First-principles data

a tetragonal ordered Ta0.5Nb0.5C(001) slab in I41/amd, no. 141 (11.1 Å film) was studied in vdW-DF, where its work function φ equals 3.5 eV. a tetragonal AuRh2Zr2(100) slab in P4/mbm, no. 127 (11.0 Å film) was studied in HSE06 (remark: doubtful: the cells may differ in a second way, such as a distortion that only some of them made, so their differences needn't come from the stated change), where its work function φ equals 3.6 eV. a tetragonal Si2Ta2Zr(101) slab in P4/mbm, no. 127 (9.3 Å film) was studied in r2SCAN, where its work function φ equals 3.8 eV. Within HSE06, a (100) surface slab of CoNi2Ta (about 7 Å thick, with Mn for the outermost Co) (remark: doubtful) is found to have a work function φ of 4.3 eV. a rhombohedral C4V3Zr(11-20) slab in R-3m, no. 166 (7.5 Å film) was studied in vdW-DF3-opt1, where its work function φ equals 4.0 eV. a monoclinic CoInNiSb(100) slab in P21, no. 4 (14.6 Å film) was studied in LDA, where its work function φ equals 4.6 eV. Within vdW-DF, a (110) film of MgPd2Cu (about 11 Å thick) is found to have a work function φ of 4.1 eV. Within PBEsol, As substituting for S (site 6 of 7) in a sheet of Hf5S7Se3 (1 in 14) (remark: doubtful) is found to have a work function φ of 5.8 eV. Within r2SCAN, a (10-10) surface slab of CHfNbSn (about 8 Å thick) is found to have a work function φ of 3.9 eV. Within r2SCAN-L, an isolated sheet of monoclinic S6Se2Sn3Ta in Pm, no. 6 (1 layer) (remark: doubtful) is found to have a work function φ of 5.3 eV. a monoclinic S5Sc5Si(100) slab in C2/m, no. 12 (11.0 Å film) was studied in r2SCAN, where its work function φ equals 3.7 eV. a Heusler CuRh2Sn(110) slab in Fm-3m, no. 225 (6.5 Å film) was studied in r2SCAN, where its work function φ equals 4.8 eV. Within PBEsol, a (001) film of HfNb2Ge (about 8 Å thick (on the ordered crystal's own axes)) is found to have a work function φ of 4.3 eV. Within r2SCAN, a monoclinic Sb2Sr(110) slab in P21/m, no. 11 (12.7 Å film) is found to have a work function φ of 4.2 eV. Within HSE06, the (11-20) surface of Ti4AlC2S in P-6m2 (7.8 Å film) is found to have a work function φ of 3.3 eV. Within BEEF-vdW, a monoclinic Bi3SbTe2(010) slab in C2/c, no. 15 (20.9 Å film) is found to have a work function φ of 4.1 eV.